First-principles data

HSE06 predicts that sodium in an interstitial position (Na_{i}) in 1T-hafnium disulfide (P-3m1) has a shortest Na–S separation, defect charge +1 of 2.65 Å.